Relaxed structures from a DFT study of interstitial C at the threading screw (c-type) dislocation in AlN (P63mc)

They can include metastable forms and reference structures, such as a clean host or a free molecule. Learned potentials proposed many of the starting structures, and made any amorphous part.

The defect in the dipole's cell (Al336CN336, charge +2), relaxed in r2SCAN:
673
Lattice="17.0646 -18.8737 2.4891 20.2065 18.8737 -2.4891 0 0 9.9566" pbc="T T T"
N 26.645 11.681 -1.433
N 17.379 11.675 -1.33
N 15.846 14.332 -1.321
N 20.461 11.694 -1.213
N 23.555 11.69 -1.247
N 18.911 14.409 -1.116
N 22.009 14.403 -1.067
Al 14.233 9.882 -1.008
Al 26.673 9.885 -0.887
Al 15.801 7.221 -0.812
Al 25.128 7.185 -0.75
Al 17.355 9.882 -0.761
Al 15.804 12.537 -0.821
N 20.452 17.113 -0.828
Al 20.455 9.89 -0.655
Al 23.565 9.887 -0.697
Al 25.121 12.581 -0.69
Al 18.899 7.193 -0.637
Al 22.007 7.197 -0.613
Al 18.904 12.586 -0.632
Al 22.012 12.585 -0.586
Al 17.342 4.507 -0.539
Al 23.57 4.517 -0.493
Al 17.348 15.277 -0.538
Al 20.446 4.505 -0.441
Al 20.46 15.28 -0.413
Al 18.883 1.814 -0.202
Al 21.973 1.815 -0.173
Al 25.029 1.867 -0.202
N 31.156 1.914 -0.225
N 4.92 4.508 -0.12
C 27.862 1.309 -0.018
Al 17.299 -0.877 0.117
Al 20.403 -0.882 0.128
Al 1.808 0.887 0.058
Al 4.904 0.884 0.071
Al 35.96 0.886 0.089
N 32.83 4.523 0.147
N 7.985 4.617 0.093
Al 14.11 -0.918 0.205
Al 23.484 -0.884 0.209
Al 7.944 0.928 0.239
Al 32.736 0.925 0.161
N 9.336 2.078 0.17
N 27.988 -2.098 0.335
N 9.601 7.207 0.412
Al 15.761 -3.576 0.502
Al 6.46 3.595 0.471
Al 25.021 -3.674 0.622
Al 26.489 -1.247 0.619
N 11.162 4.506 0.592
N 29.702 4.479 0.65
N 11.156 9.89 0.568
N 29.787 -4.497 0.718
Al 11.063 1.498 0.673
Al 12.662 -3.526 0.821
Al 29.701 -1.526 0.797
Al 31.335 3.562 0.845
Al 7.981 6.346 0.812
N 12.712 7.205 0.772
Al 26.592 -6.366 0.943
Al 9.451 3.772 0.881
N 28.191 7.182 0.857
N 14.261 9.897 0.894
N 7.977 -4.485 1.04
N 12.872 1.963 1.042
N 26.635 9.872 1.012
Al 28.081 -3.816 1.051
N 31.498 -1.944 1.101
N 26.624 4.45 1.108
N 14.281 4.555 1.108
N 15.818 7.211 1.088
N 25.089 7.174 1.146
N 17.364 9.899 1.139
N 15.809 12.598 1.076
Al 11.132 -6.279 1.166
N 9.563 -1.734 1.208
Al 11.12 6.301 1.176
N 20.453 9.895 1.246
N 23.546 9.89 1.203
N 25.092 12.594 1.212
Al 9.577 -8.98 1.298
Al 29.746 -6.314 1.305
N 4.902 -4.476 1.329
Al 29.784 6.291 1.255
N 18.902 7.183 1.263
N 21.997 7.182 1.289
Al 12.674 8.992 1.335
N 18.907 12.609 1.268
N 22.001 12.601 1.313
N 27.925 1.515 1.379
N 17.343 4.475 1.36
N 23.542 4.472 1.411
Al 28.224 8.985 1.447
N 17.355 15.317 1.356
Al 8.017 -6.296 1.536
Al 9.564 -3.614 1.496
N 6.432 -1.774 1.511
N 20.439 4.475 1.459
Al 14.229 11.678 1.492
N 20.455 15.306 1.486
Al 31.344 -3.68 1.644
N 3.352 -1.768 1.646
N 34.403 -1.734 1.591
N 15.76 1.749 1.595
Al 28.188 3.617 1.564
Al 12.702 3.68 1.565
Al 14.236 6.342 1.587
Al 26.666 6.291 1.618
Al 15.79 9.003 1.632
N 18.863 1.772 1.698
N 21.948 1.772 1.727
N 24.983 1.767 1.678
Al 25.109 8.982 1.708
Al 17.347 11.684 1.749
Al 26.654 11.653 1.65
Al 15.788 14.373 1.739
Al 17.333 6.297 1.826
Al 18.896 8.989 1.804
Al 22.002 8.992 1.834
Al 23.559 11.683 1.831
Al 6.47 -3.607 1.899
Al 15.766 3.607 1.929
Al 20.441 6.297 1.927
Al 23.551 6.301 1.873
Al 20.451 11.687 1.864
N 17.294 -0.928 2.012
N 20.412 -0.921 2.029
N 1.798 0.928 1.957
N 4.904 0.932 1.975
N 35.94 0.94 1.979
Al 25.088 3.619 2.022
Al 18.896 14.382 1.959
Al 22.009 14.378 2.009
Al 3.363 -3.598 2.056
N 14.088 -0.975 2.126
N 23.518 -0.932 2.116
N 7.949 0.94 2.103
N 32.69 1.007 2.08
Al 18.872 3.605 2.098
Al 21.978 3.608 2.125
Al 7.888 -0.887 2.208
Al 32.796 -0.92 2.193
Al 10.675 -0.722 2.193
Al 14.124 0.948 2.199
Al 20.458 17.069 2.245
N 18.874 -14.373 2.305
N 18.865 -3.609 2.286
N 21.976 -3.614 2.333
Al 1.808 -0.905 2.347
Al 4.9 -0.909 2.316
Al 35.968 -0.901 2.334
N 15.75 -14.367 2.377
N 15.748 -3.616 2.398
N 26.543 -1.019 2.391
Al 29.129 0.565 2.414
Al 26.33 0.806 2.444
Al 17.297 0.912 2.358
Al 20.392 0.912 2.414
N 10.976 0.994 2.432
N 6.477 3.622 2.376
N 17.321 -11.684 2.492
N 20.431 -11.679 2.477
N 18.876 -8.988 2.519
N 17.318 -6.296 2.498
N 20.426 -6.295 2.463
N 25.072 -3.645 2.524
Al 23.441 0.91 2.456
N 23.526 -11.648 2.608
N 15.77 -8.996 2.619
N 21.98 -8.982 2.567
N 23.535 -6.314 2.581
N 29.599 -1.101 2.608
Al 3.361 1.784 2.65
N 14.208 -11.668 2.659
N 14.207 -6.337 2.685
N 12.635 -3.681 2.726
Al 15.73 -1.766 2.74
Al 18.849 -1.782 2.697
Al 21.942 -1.791 2.748
Al 34.397 1.791 2.705
N 9.556 3.697 2.739
N 31.288 3.684 2.745
N 8.027 6.328 2.711
Al 17.327 -15.289 2.838
Al 20.429 -15.294 2.834
N 25.099 -9 2.759
N 26.639 -6.336 2.842
Al 6.441 1.786 2.761
N 12.644 -8.99 2.866
Al 20.409 -4.484 2.95
N 28.166 -3.725 2.916
Al 14.221 -15.279 2.981
Al 18.882 -12.596 3.015
N 11.077 -11.679 2.961
Al 17.317 -4.478 2.981
Al 24.981 -1.846 2.981
Al 9.495 1.85 3.036
Al 4.914 4.485 2.955
Al 15.784 -12.587 3.103
Al 21.974 -12.59 3.075
Al 17.336 -9.895 3.134
Al 20.425 -9.892 3.111
Al 18.874 -7.186 3.082
Al 21.961 -7.191 3.128
N 11.083 -6.302 3.066
Al 23.493 -4.514 3.074
N 11.161 6.28 3.077
N 29.737 6.303 3.149
Al 23.511 -9.879 3.239
N 9.534 -8.992 3.196
Al 15.789 -7.2 3.19
N 29.78 -6.287 3.205
Al 14.237 -4.536 3.176
Al 7.981 4.522 3.225
Al 32.909 4.549 3.192
N 12.71 8.978 3.235
Al 12.683 -12.565 3.338
Al 14.236 -9.88 3.305
Al 25.058 -7.216 3.322
Al 12.723 -1.958 3.317
Al 28.118 -1.924 3.3
Al 31.359 1.955 3.299
N 28.193 8.988 3.346
N 7.956 -6.331 3.436
Al 26.577 -4.556 3.381
N 9.422 -3.725 3.366
N 28.058 3.697 3.426
N 14.262 11.681 3.39
Al 26.632 -9.884 3.495
Al 12.679 -7.196 3.465
N 31.309 -3.541 3.544
N 12.67 3.522 3.462
N 14.251 6.275 3.481
N 26.611 6.32 3.523
Al 9.567 7.19 3.484
N 15.81 8.981 3.53
Al 11.126 -9.886 3.599
Al 28.184 -7.2 3.623
N 25.084 8.989 3.609
Al 11.123 9.883 3.649
N 17.369 11.683 3.645
N 26.635 11.668 3.551
N 15.836 14.386 3.623
Al 11.099 -4.511 3.655
Al 11.075 4.496 3.69
Al 29.746 4.521 3.692
N 17.35 6.271 3.724
N 18.908 8.978 3.704
N 21.999 8.984 3.735
N 23.551 11.696 3.731
Al 9.567 -7.204 3.82
Al 29.716 -4.522 3.818
N 6.429 -3.576 3.809
N 10.963 -1.375 3.792
N 29.575 1.428 3.833
N 15.786 3.564 3.819
N 20.446 6.275 3.826
N 23.536 6.278 3.775
N 20.458 11.692 3.765
N 25.07 3.58 3.921
Al 12.663 7.189 3.862
Al 28.216 7.211 3.927
N 18.915 14.398 3.862
N 22.013 14.403 3.911
N 3.342 -3.572 3.955
N 18.884 3.575 3.996
N 21.981 3.574 4.024
Al 14.227 9.881 3.973
N 7.908 -0.868 4.056
N 32.805 -0.836 4.109
N 14.118 0.866 4.113
Al 26.663 9.881 4.094
Al 15.795 12.567 4.139
N 20.48 17.104 4.145
Al 7.967 -4.593 4.156
Al 9.288 -2.056 4.193
N 1.8 -0.876 4.245
N 4.886 -0.875 4.215
N 35.964 -0.868 4.227
Al 14.194 4.487 4.16
Al 26.604 4.604 4.244
Al 15.775 7.191 4.165
Al 25.092 7.221 4.232
Al 17.342 9.882 4.214
Al 31.204 -1.796 4.31
N 17.302 0.878 4.25
N 20.415 0.883 4.312
N 23.496 0.881 4.349
N 26.51 0.873 4.254
Al 12.442 1.763 4.269
Al 27.887 2.072 4.324
Al 18.883 7.191 4.339
Al 20.448 9.889 4.323
Al 23.554 9.898 4.282
Al 18.902 12.579 4.347
Al 25.119 12.584 4.289
Al 4.904 -4.502 4.408
Al 17.308 4.496 4.436
Al 21.991 7.2 4.366
Al 22.01 12.586 4.393
Al 17.359 15.261 4.444
N 3.394 1.813 4.549
Al 20.423 4.504 4.536
Al 23.526 4.516 4.491
Al 6.437 -1.807 4.647
N 15.801 -1.822 4.636
N 18.887 -1.809 4.595
N 21.998 -1.81 4.648
Al 34.389 -1.804 4.622
Al 15.696 1.805 4.614
N 34.486 1.842 4.591
Al 20.467 15.275 4.564
N 17.315 -15.254 4.735
N 20.43 -15.26 4.734
Al 3.355 -1.807 4.729
N 6.53 1.81 4.662
N 20.437 -4.497 4.85
Al 18.843 1.812 4.771
Al 21.945 1.821 4.822
Al 25.021 1.833 4.796
N 14.195 -15.239 4.871
N 18.881 -12.575 4.914
N 17.329 -4.504 4.88
N 25.117 -1.812 4.861
N 9.718 1.855 4.895
N 4.949 4.5 4.857
N 15.766 -12.568 5.001
N 21.99 -12.57 4.975
N 17.332 -9.892 5.032
N 20.437 -9.883 5.011
N 18.883 -7.193 4.981
N 21.991 -7.189 5.028
N 23.554 -4.504 4.973
Al 1.841 0.888 5.034
Al 36.029 0.893 5.044
Al 17.321 -17.083 5.136
N 23.543 -9.875 5.137
N 15.789 -7.223 5.088
N 14.264 -4.611 5.071
Al 17.336 -0.88 5.086
Al 20.423 -0.881 5.107
Al 4.948 0.882 5.059
N 31.6 2.079 5.141
N 8.067 4.515 5.115
N 32.945 4.638 5.08
N 12.656 -12.528 5.225
N 14.214 -9.87 5.201
N 25.105 -7.204 5.218
N 12.908 -2.073 5.152
N 28.271 -1.83 5.155
Al 14.298 -0.922 5.231
Al 23.518 -0.876 5.208
Al 8.141 0.922 5.168
Al 33.014 0.921 5.174
N 26.665 -4.52 5.266
Al 18.884 -14.392 5.383
N 26.669 -9.886 5.394
N 12.649 -7.202 5.366
Al 18.879 -3.578 5.366
Al 21.975 -3.583 5.414
Al 26.696 -0.895 5.388
N 9.615 7.197 5.381
Al 15.785 -14.385 5.458
N 11.093 -9.884 5.498
N 28.23 -7.197 5.521
Al 20.428 -6.28 5.543
Al 15.785 -3.592 5.464
Al 6.487 3.579 5.466
N 11.157 9.887 5.548
Al 17.341 -11.692 5.571
Al 20.432 -11.689 5.555
Al 18.885 -8.986 5.597
Al 21.975 -8.983 5.649
Al 17.338 -6.284 5.573
N 11.086 -4.502 5.555
Al 25.078 -3.598 5.62
Al 11.178 -1.497 5.647
Al 29.886 1.531 5.647
N 11.184 4.502 5.583
N 29.752 4.519 5.581
Al 14.246 -11.664 5.731
Al 23.516 -11.675 5.697
Al 15.801 -8.997 5.699
N 9.537 -7.2 5.72
Al 23.527 -6.293 5.663
N 29.796 -4.497 5.709
Al 25.078 -8.996 5.839
Al 14.267 -6.344 5.778
Al 9.587 3.525 5.804
Al 31.477 3.816 5.824
Al 8.024 6.29 5.782
N 12.708 7.193 5.758
N 28.192 7.206 5.828
Al 12.683 -8.987 5.942
Al 26.631 -6.309 5.92
Al 12.794 -3.769 5.856
N 14.261 9.886 5.871
Al 11.134 -11.669 6.044
Al 28.188 -3.556 5.962
N 9.372 -1.961 6.006
N 14.269 4.486 6.043
N 26.645 9.898 5.994
N 15.838 12.555 6.039
Al 11.129 -6.298 6.131
N 7.965 -4.551 6.06
N 28.092 1.96 6.128
N 26.628 4.544 6.147
N 15.811 7.19 6.06
N 25.088 7.204 6.134
N 17.368 9.88 6.113
N 31.352 -1.745 6.243
N 12.683 1.735 6.209
Al 11.117 6.282 6.166
Al 29.8 6.331 6.202
N 18.904 7.179 6.24
N 20.455 9.894 6.225
N 23.548 9.902 6.183
N 18.914 12.602 6.249
N 25.104 12.607 6.188
Al 9.575 -8.986 6.274
Al 29.736 -6.295 6.294
N 4.903 -4.471 6.307
N 17.345 4.478 6.338
N 21.998 7.186 6.267
Al 12.676 8.983 6.313
N 22.007 12.605 6.293
N 20.447 4.474 6.438
N 23.544 4.477 6.39
Al 28.232 9.004 6.425
N 17.37 15.313 6.354
Al 8.011 -6.338 6.538
Al 9.542 -3.679 6.526
N 34.468 -1.781 6.523
N 6.481 -1.746 6.543
N 15.813 1.778 6.518
Al 12.682 3.616 6.496
Al 14.23 6.298 6.54
Al 14.238 11.668 6.458
N 20.467 15.308 6.464
Al 31.315 -3.635 6.574
N 3.374 -1.766 6.63
Al 28.243 3.727 6.566
Al 26.669 6.347 6.632
Al 15.789 8.987 6.604
Al 26.678 11.69 6.628
N 18.89 1.774 6.671
N 21.996 1.775 6.72
N 25.122 1.77 6.688
Al 25.114 9.006 6.693
Al 17.362 11.658 6.726
Al 15.839 14.295 6.73
Al 17.335 6.297 6.803
Al 18.901 8.982 6.782
Al 22.006 8.995 6.813
Al 20.459 11.686 6.843
Al 23.568 11.693 6.809
Al 6.477 -3.602 6.879
N 1.845 0.926 6.935
N 36.046 0.932 6.948
Al 15.774 3.611 6.906
Al 20.445 6.296 6.905
Al 23.555 6.308 6.85
Al 18.914 14.379 6.94
N 17.354 -17.053 7.032
Al 3.369 -3.597 7.038
N 17.34 -0.926 6.991
N 20.443 -0.919 7.006
N 4.956 0.933 6.954
N 33.099 0.92 7.027
Al 25.109 3.637 6.982
Al 22.022 14.382 6.988
N 14.294 -0.939 7.097
N 23.556 -0.915 7.097
N 8.162 0.98 7.087
Al 18.882 3.606 7.074
Al 21.992 3.611 7.11
Al 8.114 -0.944 7.155
Al 33.01 -0.899 7.202
Al 30.146 -0.787 7.169
Al 11.574 0.711 7.186
Al 14.357 0.888 7.208
Al 20.478 17.073 7.227
N 18.897 -14.37 7.283
N 18.883 -3.607 7.266
N 21.993 -3.605 7.312
Al 1.832 -0.907 7.326
Al 4.939 -0.907 7.299
Al 36.015 -0.907 7.304
N 26.75 -0.847 7.346
Al 17.341 0.915 7.332
Al 26.779 1.071 7.3
N 15.79 -14.355 7.356
N 20.437 -6.294 7.442
N 15.772 -3.617 7.37
N 11.261 -1.006 7.416
Al 20.429 0.914 7.388
Al 23.545 0.925 7.414
N 30.157 0.982 7.353
N 6.502 3.619 7.361
N 17.338 -11.676 7.47
N 20.446 -11.681 7.456
N 18.886 -8.987 7.497
N 21.994 -8.986 7.547
N 17.33 -6.297 7.473
N 25.111 -3.595 7.51
N 23.553 -11.677 7.593
N 14.24 -11.63 7.63
N 15.783 -8.983 7.598
N 23.55 -6.297 7.56
Al 3.397 1.784 7.626
N 25.106 -9.001 7.736
N 14.225 -6.321 7.678
N 12.691 -3.697 7.715
Al 18.88 -1.78 7.678
Al 21.977 -1.781 7.725
Al 6.517 1.769 7.696
Al 34.563 1.796 7.734
N 9.616 3.682 7.708
N 31.405 3.718 7.68
N 8.042 6.338 7.673
Al 17.354 -15.287 7.815
Al 20.45 -15.294 7.812
N 12.653 -8.975 7.842
N 26.655 -6.329 7.811
Al 15.802 -1.782 7.762
Al 31.701 1.879 7.803
Al 14.266 -15.265 7.94
N 11.104 -11.654 7.945
Al 20.425 -4.482 7.927
N 28.208 -3.652 7.862
Al 25.103 -1.748 7.851
Al 4.929 4.478 7.937
Al 18.895 -12.593 7.993
N 11.088 -6.277 8.032
Al 17.333 -4.482 7.955
Al 23.522 -4.485 8.039
Al 12.75 -1.851 8.023
Al 15.801 -12.574 8.075
Al 21.988 -12.598 8.056
Al 17.345 -9.889 8.113
Al 20.434 -9.892 8.089
Al 18.883 -7.186 8.059
Al 21.975 -7.188 8.103
N 11.166 6.302 8.067
N 29.774 6.328 8.103
Al 23.526 -9.894 8.214
N 9.54 -8.969 8.175
Al 15.802 -7.192 8.176
N 29.776 -6.293 8.195
Al 14.267 -4.518 8.203
Al 8.011 4.535 8.154
Al 32.966 4.554 8.208
N 12.714 8.988 8.212
Al 12.734 -12.503 8.32
Al 14.251 -9.856 8.283
Al 25.069 -7.211 8.29
Al 26.612 -4.537 8.299
Al 9.526 1.959 8.294
N 28.199 8.981 8.325
Al 12.685 -7.181 8.437
N 7.996 -6.271 8.433
N 31.421 -3.697 8.448
N 9.575 -3.523 8.423
Al 28.111 -1.923 8.446
N 28.379 3.554 8.416
N 12.826 3.724 8.365
N 14.293 6.33 8.441
N 14.271 11.676 8.359
Al 26.635 -9.895 8.471
N 26.671 6.253 8.526
Al 9.569 7.193 8.467
N 15.823 8.997 8.505
Al 11.135 -9.862 8.577
Al 28.184 -7.202 8.604
N 25.102 8.972 8.591
Al 11.123 9.877 8.626
Al 11.17 -4.494 8.654
Al 11.149 4.512 8.65
Al 29.887 4.586 8.684
N 17.365 6.28 8.706
N 23.555 6.274 8.747
N 18.917 8.977 8.683
N 22.007 8.982 8.713
Al 9.585 -7.182 8.811
Al 29.759 -4.51 8.764
N 6.459 -3.56 8.769
N 11.286 1.368 8.781
N 15.82 3.578 8.816
N 20.46 6.274 8.805
Al 12.681 7.203 8.828
N 3.36 -3.569 8.937
N 29.866 -1.296 8.851
Al 29.426 1.85 8.866
N 25.117 3.571 8.874
Al 28.243 7.203 8.916
N 18.91 3.576 8.973
N 22.011 3.577 9.009
Al 8.049 -4.482 9.115
N 8.122 -0.863 9.069
N 32.942 -0.836 9.06
N 14.343 0.867 9.055
Al 31.561 -2.018 9.233
Al 9.794 -1.759 9.221
N 1.82 -0.875 9.224
N 4.939 -0.874 9.192
N 35.993 -0.865 9.205
N 17.361 0.879 9.231
Al 12.959 2.055 9.187
Al 26.757 4.459 9.171
Al 14.278 4.594 9.161
N 20.441 0.88 9.286
N 23.544 0.873 9.308
N 26.73 1.106 9.299
Al 4.934 -4.488 9.383
N 3.356 1.813 9.524
Al 6.542 -1.799 9.564
N 18.859 -1.807 9.578
N 21.969 -1.812 9.625
Al 34.446 -1.791 9.649
N 6.446 1.826 9.591
N 34.351 1.817 9.636
N 17.343 -15.255 9.717
N 20.449 -15.26 9.711
Al 3.388 -1.803 9.701
N 15.724 -1.806 9.662
Al 15.806 1.811 9.656
N 14.245 -15.247 9.849
N 20.417 -4.499 9.827
N 25.027 -1.86 9.757
N 18.886 -12.573 9.893
N 17.303 -4.496 9.858
N 23.51 -4.53 9.938
N 12.544 -1.854 9.88
N 15.777 -12.559 9.976
N 21.995 -12.576 9.956
N 17.326 -9.881 10.012
N 20.432 -9.885 9.989
N 18.871 -7.189 9.96
N 21.975 -7.198 10.002
Al 17.377 -17.084 10.121
N 23.536 -9.884 10.111
N 15.765 -7.191 10.073
N 14.187 -4.511 10.093
N 12.686 -12.525 10.22
N 14.216 -9.86 10.182
N 25.078 -7.232 10.189
N 26.595 -4.611 10.204
N 12.638 -7.187 10.334
Al 18.86 -3.577 10.343
Al 15.813 -14.374 10.432
Al 18.9 -14.389 10.362
N 26.666 -9.886 10.372
Al 21.952 -3.588 10.389
Al 17.346 -11.683 10.549
Al 20.435 -11.69 10.533
N 11.101 -9.867 10.474
N 28.221 -7.202 10.507
Al 20.417 -6.282 10.52
N 11.066 -4.499 10.547
Al 18.882 -8.982 10.576
Al 21.969 -8.989 10.624
Al 17.326 -6.275 10.555
Al 23.506 -6.314 10.636
Al 14.264 -11.652 10.719
Al 23.521 -11.68 10.666
Al 15.794 -8.976 10.679
N 9.541 -7.19 10.707
Al 25.067 -9.013 10.816
Al 14.228 -6.287 10.75
Al 12.687 -8.969 10.922
Al 11.158 -11.646 11.018
N 17.301 -17.059 12.022
